First-principles data

[PBEsol+DMFT] orthorhombic VAl4O7 [No. 63], Ti atom occupying a vanadium lattice site, 1-in-4 replacement: highest long-lived on-site d-electron moment in the paramagnetic (PM) phase = 2.956 Bohr magnetons, largest instantaneous d-electron local moment = 3.010 Bohr magnetons